* dissociative electron attachment to gas-phase RuI2 yielding I⁻ and RuI: ωB97M-V//ωB97X-D3(BJ) (remark: not checked against measurements) 0 K thermochemical limit for the reaction -0.46 eV
* bare Cu(111), surface Cu atom (bonded to 9 Cu, and to Zr of the adsorbate; 0.3 Å below the adsorbate-free surface's top heavy atom) beside intact adsorbed ZrBr4, coverage 1.14 per nm²: PBEsol ΔSCF on r2SCAN+rVV10 geometries (remark: its lab check passed, but had no case like this) Cu 2p3/2 core-level binding energy relative to E_F (calibrated against one experimental peak) 933.32 eV, E_B(Cu 2p3/2) − E_B(substrate Cu 2p3/2) 0.51 eV
* polar Pca2₁ phase of ZrO2 with 3.12 cat.% Ca and compensating vacancies on 1.56% of O sites, (001) film, +2% biaxial strain, Zr31CaO63 SQS cell, homogeneous polarization switching with polar and spacer layers interchanged: LDA (remark: the same calculation in r2SCAN+rVV10 missed its lab check; real films switch at far lower fields) intrinsic coercive field from the maximum slope of the switching path, forward 20.9 MV/cm, intrinsic coercive field from the maximum slope of the switching path, backward 14.8 MV/cm
* isolated neutral Lu–Pt diatomic system, lowest-energy state found, with respect to the isolated atoms: scalar-relativistic r2SCAN (remark: not checked against measurements) interaction potential at an internuclear distance of 1 Å 275.5 eV
* RuSi (space group No. 221), oxygen interstitial defect: GGA-PBEsol (remark: not checked against measurements) E_f − E_f,min for O sites, Ru-rich limit bounded by zero native defect formation energy 1.13 eV, E_f − E_f,min for O sites, Si-rich limit bounded by zero native defect formation energy 2.68 eV, relative formation energy of O (most stable site = 0) at chemical potentials midway between the two limits 1.90 eV
* amorphous InZnO_x (In/Zn = 1/3), O atom (bonded to 2 In and 2 Zn at 1.92 to 2.18 Å) (the higher in coupling of 2 such), quenched, defect-free, sample ID 1: r2SCAN with semicore states (remark: such values missed their lab check; a learned potential made the glass) ¹⁷O quadrupolar coupling constant C_Q 1.65 MHz
* amorphous InGaO_x (In/Ga = 2/1), In atom (bonded to 6 O; 2.62 Å from the defect) at interstitial H (charge +1; as a hydroxyl; nearest metals In at 2.6 Å, In at 2.6 Å, In at 2.9 Å, In at 3.2 Å and Ga at 3.4 Å): r²SCAN (remark: such values missed their lab check, which had only other elements; a learned potential made the glass) ¹¹⁵In NMR quadrupolar coupling parameter C_Q -129 MHz, EFG asymmetry parameter η 0.75
* the Σ3 (112)[1-10] symmetric tilt grain boundary (coherent twin) in bcc Ta: PBEsol + Landauer transport (remark: the same calculation in r2SCAN missed its lab check) RA 0.346 fΩ m², R̄ 38.0 %, areal Landauer conductance 1.100 ×10¹⁵ S/m²
* bare Si(100), with buckled dimers (p(2×2)), surface Si atom (bonded to 3 Si, and to Al of the adsorbate; 0.1 Å below the adsorbate-free surface's top heavy atom; one of 2 alike) beside reacted AlMe3 (split into C2H6Al (on Si) and CH3 (on Si)), coverage 0.85 per nm²: r2SCAN+rVV10 (remark: other products may be lower) smallest bond length d(Si–Si) 2.36 Å, Si-Si bond length (max) 2.41 Å, d(Si–Al_ads) 2.58 Å
* F-covered monoclinic HfO2(-111), 18.3 F atoms/nm², reaction Hf* + 4 F* + H2(g) → Hf vacancy + HfHF3(g) + HF(g) at a top Hf atom (originally bonded to already come out onto the surface, 6.3 Å from its site, and has 6 F), 1.31 nm² cell of a rebuilt version of the surface: rev-vdW-DF2//r2SCAN+rVV10 (remark: r2SCAN+rVV10 missed its lab check on which materials etch; the surface has many rebuilt forms, and lower ones may exist; the surface is metastable, as it has a lower form) ΔE_overall per atom removed 4.33 eV
* reaction of adsorbed hfac with adsorbed N2H4 to give adsorbed Hhfac and adsorbed NH2NH on Ir(211), Hhfac: hexafluoroacetylacetone (enol), hfac: hexafluoroacetylacetonate: harmonic transition-state theory on rev-vdW-DF2 (remark: this method missed its lab check on barriers) log10(k_f/s⁻¹) at 200 °C, per site at unit coverages 7.5, log10(k_f/s⁻¹) at 300 °C, per site at unit coverages 8.4, log10(k_f/s⁻¹) at 400 °C, per site at unit coverages 9.0, log10 of the reverse rate constant in s⁻¹ at 300 °C, per site at unit coverages 8.3
* amorphous In-Zn oxide (In:Zn = 1:5), In atom (bonded to 5 O and 1 H; to 5 O without the defect; 2.07 Å from the defect) at interstitial H (charge -1; as H on metal; nearest metals Zn at 1.6 Å, In at 2.1 Å, Zn at 2.6 Å, Zn at 3.2 Å and Zn at 3.2 Å): HSE06 on r2SCAN geometries (remark: such values missed their lab check, which had only other elements; a learned potential made the glass; usually not the lowest form at this charge) ¹¹⁵In NMR quadrupolar coupling parameter C_Q -125 MHz
* MoP (space group No. 187), isolated 0.8 nm thick (0001) slab, conduction along [11-20] at 300 K, ordered array of 5.5 chlorine adatoms per nm² on the upper face of 5 atomic layers ending in molybdenum on both sides: PBEsol + non-self-consistent spin-orbit coupling on rescaled r2SCAN geometries (remark: not checked against measurements; the adsorbed atoms are so close that they probably repel and overlap) conductance per unit width in the ballistic limit (Fermi energy shifted by -0.2 eV) 8.18 G₀/nm, conductance per unit width in the ballistic limit (Fermi energy shifted by -0.1 eV) 8.10 G₀/nm, conductance per unit width in the ballistic limit (Fermi energy shifted by +0.1 eV) 5.83 G₀/nm, conductance per unit width in the ballistic limit (Fermi energy shifted by +0.2 eV) 5.52 G₀/nm
* gaseous ZnMe(OEt)⁻, doublet, anion of: ethoxo(methyl)zinc: ωB97X-D3(BJ) (remark: the ion is at best metastable) vibrational zero-point energy 2.805 eV
* the aqueous cleavage of the Ge-O bond of GeF3-OSiH3 (a cluster model of SiGe's oxide) by HF2⁻, 3 further explicit waters, etchant at 1 mol/L, associative path: ωB97M-V/C-PCM//B3LYP-D4 (remark: this method missed its lab check) ΔG of the product complex vs. separated reactants (25 °C) -94.4 kJ mol⁻¹
* H loss from SiH4* to form SiH3* and H* on the Si-terminated (111) facet of C54-type TiSi2 already bearing 10.3 Cl adatoms per nm², periodic surface cell of 1.36 square nanometres: RPBE//rev-vdW-DF2 (remark: the layer has a lower arrangement that the search missed; the surface itself rearranges; counts from the reactant's rearranged layer; the top may be too high, as its layer is in a higher form than the reactant's; may include a further rebuilding of the surface) transition-state energy relative to the gas-phase reactant 2.04 eV